Computed values

## rhombohedral Co3Ru2Si10 (R-3m)
MACE-MPA-0 (machine-learned potential) results
bulk modulus K: 173 GPa

## TiNi6Ge (P4/mmm)
DFT-PBEsol results
bulk modulus K: 217 GPa

## rhombohedral As4In8NSb3 (R3m)
PET-OMat-S (machine-learned potential) results
bulk modulus K: 44 GPa

## orthorhombic Nb11W (Cmmm)
DFT-r2SCAN results
bulk modulus K: 184 GPa